Calculated properties

Hg2Cd4S3Se3 (space group P3m1) (at 1 GPa) was studied in HSE06, where its volume change equals -1.744 %.
Within r2SCAN, 21R-SiC (at 6 GPa) is found to have a volume change of -2.482 %.
Sn2Ge2SSe3 (space group I4/mmm) (at 3 GPa) was studied in r2SCAN, where its volume change equals -4.502 %.
CuPt-ordered Ga2PAs (at 0.5 GPa) was studied in r2SCAN, where its volume change equals -0.617 %.
Within r2SCAN, CaYB2S6 (space group R-3) (at 0.5 GPa) is found to have a volume change of -1.024 %.
Within r2SCAN+rVV10, Ga4BN4As (space group R3m) (at 4 GPa) is found to have a volume change of -4.614 %.
Within r2SCAN, Ag4In3 (space group I4/mmm) (at 20 GPa) is found to have a volume change of -15.82 %.
Within r2SCAN, Hf2Ni3CuAl2 (space group P3m1) (at 6 GPa) is found to have a volume change of -3.326 %.
FeCoPd6 (space group P4/mmm) (at 5 GPa) was studied in PBEsol, where its volume change equals -2.317 %.
Ag3InAl2Se6 (space group I-4) (at 6 GPa) was studied in r2SCAN, where its volume change equals -8.418 %.
gamma-GaSe (space group R3m) (at 1.5 GPa) was studied in HSE06+D3, where its volume change equals -4.895 %.
Within HSE06, Pb5S2SeTe2 (space group I4mm) (at 6 GPa) is found to have a volume change of -11.61 %.